* a-HfO₂ with a surface OH coverage of 6.7 per nm², reaction O-H* + HfCp(NMe2)3 → O-Hf(C5H5)(NMe2)2* + HNMe2 (HfCp(NMe2)3 = (cyclopentadienyl)tris(dimethylamido)hafnium) at a full inhibitor layer of 3-hexyne (bound by hexyne + H* → C6H11*; 2.5 per nm²), less one molecule per cell,, 1.19 nm² supercell, gas pressure 10 Pa: transition-state theory on optB88-vdW//r2SCAN+rVV10 (remark: not checked against measurements; a spectator ligand has slipped on or left its metal; includes a rearrangement of the surface; one patch of a glass that a learned potential made; with estimated vibrations) log10 of the net turnover frequency in s⁻¹ at 150 °C, neglecting competing reactions 2.8, log10 of the net turnover frequency in s⁻¹ at 250 °C, neglecting competing reactions 2.0, log10 of the net turnover frequency in s⁻¹ at 350 °C, neglecting competing reactions 1.0
* amorphous InGaZnO₄ surface at a coverage of 6.9 OH per nm², Cl atom (in Cl2Hf; bonded to Hf; one of 2 alike) of the adsorbed product of the step O-H* + O-HfCl3* → (O)2HfCl2* + HCl (earlier: HfCl4 binds at O-H and loses Cl as HCl), adsorbed at an areal density of 0.86/nm²: r2SCAN ΔSCF on r2SCAN+rVV10 geometries (remark: its lab check passed, but had no case like this; one small patch, and a learned potential made the glass; the surface is metastable, as it has a lower form; the product may have lower forms) BE(Cl 2p3/2) relative to E_vac of the surface prior to adsorption (single-line experimental calibration) 203.53 eV
* β-Si₃N₄(0001) terminated with 6.0 NH₂ and 6.0 NH groups per nm², reaction N-MoF5* + NH3 → N-MoF4(NH2)* + HF (co-reactant's ligand exchange; following N-H* + MoF6 → N-MoF5* + HF; the grafted Mo is bonded to one N of the surface; one surface proton has also moved), A = 1.50 nm² per surface cell: transition-state theory on r2SCAN+rVV10 (remark: this method missed its lab check on barriers; the products lie above the transition state; the saddle may be that of another motion) base-10 logarithm of the per-site rate (s⁻¹, per free site) of barrier crossing from the gas at 1 Torr and 100 °C -2.5, base-10 logarithm of the per-site rate (s⁻¹, per free site) of barrier crossing from the gas at 1 Torr and 200 °C -1.9, base-10 logarithm of the per-site rate (s⁻¹, per free site) of barrier crossing from the gas at 1 Torr and 300 °C -1.4, base-10 logarithm of the per-site rate (s⁻¹, per free site) of barrier crossing from the gas at 1 Torr and 400 °C -1.1, log10 of the rate constant in s⁻¹ from the adsorbed state at 100 °C 1.3, log10 of the rate constant in s⁻¹ from the adsorbed state at 200 °C 3.2
* RuCl₂(CO)₃ + BH₃ → RuHCl(CO)₃ + BH₂Cl (gas-phase ligand exchange): PBE0-D3(BJ)//ωB97X-D3(BJ) (remark: not checked against measurements) enthalpy change of the reaction at 298 K -85.7 kJ/mol
* La-substituted wurtzite AlN (8.33% cation-site substitution), (0001) epitaxial film, +1% biaxial strain, alloy modeled by one Al₄₄La₄N₄₈ SQS: PBEsol (remark: not checked against measurements) longitudinal wave velocity along the c axis at constant electric displacement 9.29 km/s
* hydroxylated anatase TiO₂(001) at a terminal OH coverage of 4.7 nm⁻², surface Ti atom (bonded to 5 O, and to N of the adsorbate; 1.5 Å below the adsorbate-free surface's top heavy atom) beside the adsorbed product of the step O-H* + O-Ti(NMe2)3* → (O)2Ti(NMe2)2* + HNMe2 (earlier: Ti(NMe2)4 binds at O-H and loses NMe2 as HNMe2), adsorbed at an areal density of 0.78/nm²: r2SCAN on r2SCAN+rVV10 geometries (remark: the real surface's full reconstruction is left out; the product may have lower forms; less sure, as electrons probably drifted into a level that the hole pulls down) Bader atomic charge q(Ti) in the core-hole final state, hole charge counted 2.06 e
* gaseous Ru(NH2), name: amidoruthenium: ωB97X-D3(BJ) q_Hirshfeld(Ru) 0.21 e, total Hirshfeld charge of the coordinated NH2 group -0.22 e, Hirshfeld spin on Ru 2.80, amido ligand spin population (Hirshfeld) 0.20
* α-cristobalite SiO₂(101) slab terminated by 4.9 single Si–OH groups per nm² of surface, etch step (*O)3Si(OCH3) + HF(g) + H2O(g) → (*O)3SiF + CH3OH(g) + H2O(g) (HF replacing OCH3, with H2O as the proton's relay), simulation cell of 1.63 nm²: HSE06-D3(BJ)//r2SCAN+rVV10 (remark: r2SCAN+rVV10 missed its lab check on barriers) activation energy from the adsorbed state 1.37 eV, energy of the transition state with respect to the infinitely separated reactants 0.00 eV, backward barrier from the surface-bound products 1.17 eV, overall reaction barrier, taken as the greatest climb from any state to a later one on the energy profile including desorption 1.37 eV
* amorphous In-Ga-Zn oxide (In:Ga:Zn = 4:2:3), O atom (neighbours Zn at 1.98 Å (which has 4 O), Zn at 2.03 Å (4 O), In at 2.15 Å (5 O), In at 2.28 Å (4 O); 2.82 Å from the defect) at an O vacancy (charge 0; the missing O was bonded to 2 In and 2 Zn; nearest metals In at 2.1 Å, Zn at 2.1 Å, Zn at 2.6 Å, In at 3.2 Å and In at 3.5 Å): LAK with a full core hole on r2SCAN geometries (remark: such values missed their lab check; a learned potential made the glass; it may ionize in a larger cell; includes a lasting rearrangement of the glass) E_onset(with defect) − E_onset(without defect) for the same atom's O K-edge absorption -0.30 eV, shift of the intensity-weighted mean energy of the O K-edge absorption vs. the same atom with the defect absent -0.16 eV
* F in place of one Si atom in the top plane of the Si-terminated IrSi(011) surface, axes b < a < c, F relaxes off the site: rev-vdW-DF2 (remark: metastable, as a structure with a displaced host atom lies lower) height of the fluorine atom over the uppermost atoms of the pristine surface 0.48 angstrom, off-center displacement of F 0.84 angstrom, nearest-neighbor F–Ir distance 2.16 angstrom, Bader effective charge of F -0.62 e, maximum host-atom displacement Δr_max 0.28 angstrom
* amorphous InGaO_x (In/Ga = 3/1), In atom (neighbours O at 2.09, 2.13, 2.14, 2.15 and 2.24 Å; nearest metal Ga at 2.98 Å; 2.21 Å from the defect) at an O vacancy (charge +1; the missing O was bonded to 1 In and 2 Ga; nearest metals Ga at 1.7 Å, Ga at 2.2 Å, In at 2.2 Å, In at 3.2 Å and Ga at 3.2 Å): HSE06 on r2SCAN geometries (remark: not checked against measurements; a learned potential made the glass; this method's Ga and In couplings were 30 to 70% too small in two measured radicals; the isotropic part lacks core polarization; this form is never the stable one in HSE06) isotropic hyperfine parameter a for In-115 342 MHz, ¹¹⁵In hyperfine interaction along the principal axis of weakest coupling 304 MHz, ¹¹⁵In HFCC (intermediate-magnitude principal component) 308 MHz, ¹¹⁵In HFCC (largest-magnitude principal component) 415 MHz
* the Σ9 (771)/(-5-57)[1-10] asymmetric tilt grain boundary in fcc Ag: PBEsol (remark: not checked against measurements; a lower structure may exist) work of separation 1.72 J/m^2
* H interstitial near the interface of pseudomorphic Al₀.₂₅Ga₀.₇₅As with GaAs(001), 5.6 Å into the Al0.25Ga0.75As from interface 1, bonded to 1 As + 1 Ga at charge +1, bonded to 1 Al at charge -1: HSE06 (remark: one site in one model; shallow levels aren't counted) most stable defect charge state with the Fermi energy at the valence-band maximum of GaAs 1 e, thermodynamically stable charge state at EF = E_CBM in GaAs -1 e
* reaction Mo((CH3)3CN)* → Mo* + (CH3)3CN* on Mo(110) precovered with 10.7 O per nm², in-plane cell area 1.12 nm²: rev-vdW-DF2 (remark: this method missed its lab check on clean surfaces' barriers; the layer rearranges into a higher form than its reference, and a lower one may exist; the layer has a lower arrangement that the search missed; no saddle, and the path may rise further) maximum energy along the proposed reaction path, relative to the adsorbed reactant 0.30 eV
* tetragonal ZrO₂, P_Zr, under the most favourable growth conditions for the dopant, Δμ_P = 0 eV and Δμ_Zr = -4.04 eV relative to the elemental phases: r2SCAN with HSE06 band edges (remark: not checked against measurements) defect formation energy ΔHD,q (q = +1, EF = EV) -2.11 eV, defect formation energy ΔHD,q (q = -1, EF = EV) 6.99 eV, formation energy with the Fermi level at midgap 0.75 eV
* amorphous multicomponent oxide with In, Ga and Zn cations in a mole ratio of 1:3:2, O atom (bonded to 2 In, 1 Ga and 1 Zn at 1.91 to 2.25 Å), defect-free, melt-quenched sample 5: LAK on r2SCAN geometries (remark: such values missed their lab check; a learned potential made the glass) ¹⁷O C_Q -2.69 MHz